DFT results

bare NiSi(010), in the setting Pnma, whose b is the shortest axis, Ni atom (bonded to 4 C, and to Si and 2 Ni of the surface) of intact adsorbed Ni(CO)4, coverage 0.89 per nm² by PBEsol ΔSCF on r²SCAN+rVV10 geometries (remark: not checked against measurements; the thin slab distorts; the surface is metastable, as it has a lower form; partly dissociated, with a bond stretched by over 18%; at best metastable, as a reacted form is lower; less sure for a transition metal in a compound) → core-level Ni 2p3/2 binding-energy shift (relative to Ni bonded to 4 C in gaseous Ni(CO)4, after adding the adsorbate-free surface's work function) -3.00 eV